layer of N atoms adsorbed on the Ru(10-11) surface, 10.6 at./nm² of N by r²SCAN+rVV10 on rescaled rev-vdW-DF2 geometries (remark: the same calculation in rev-vdW-DF2 missed its lab check on pure metals; metastable, as a structure with two adatoms bonded lies lower) -> mean adsorption energy per N atom, N taken from gaseous NH3 minus 3/2 H2, negative if exothermic 0.46 eV